{"compound": "low quartz (SiO2)", "system": "(S_O + Na_i) complex, ground-state configuration in each charge state", "method": "r2SCAN meta-GGA", "remark": "the supercell may bias an open shell's anisotropy; not checked against measurements", "slope of the formation energy with tensile biaxial strain in the (001) plane (charge 0) [meV/%]": -188, "slope of the formation energy with tensile strain under uniaxial stress along [100] (charge 0, minimum over orientations) [meV/%]": -121, "slope of the formation energy with tensile strain under uniaxial stress along [100] (charge 0, maximum over orientations) [meV/%]": -56}
{"compound": "B1 MgO", "system": "(Ga_Mg + V_Mg) complex, ground-state configuration in each charge state", "method": "DD-r2SCAN", "remark": "the supercell may bias an open shell's anisotropy; not checked against measurements", "slope of the formation energy with tensile biaxial strain in the (001) plane (charge +1, Fermi level at the valence band top, minimum over orientations) [meV/%]": -49, "slope of the formation energy with tensile biaxial strain in the (001) plane (charge +1, Fermi level at the valence band top, maximum over orientations) [meV/%]": -1, "slope of the formation energy with tensile strain under uniaxial stress along [110] (charge +1, Fermi level at the valence band top, minimum over orientations) [meV/%]": -29, "slope of the formation energy with tensile strain under uniaxial stress along [110] (charge +1, Fermi level at the valence band top, maximum over orientations) [meV/%]": -1}